Computed values

| Formula | Functional | Mo-P bond length in the transition state (breaking bond) [angstrom] | abs(ν_imag) at the TS, rigid slab [cm⁻¹] | Q_ads^TS (Bader, net) [e] | ZPE correction to the forward barrier [eV] |
|---|---|---|---|---|---|
| the reaction MoN(PF3)3* → MoN(PF3)2* + PF3* on Mo/N-terminated β-Mo2N(001) | rev-vdW-DF2 | 2.80 | 113 | -1.28 | -0.04 |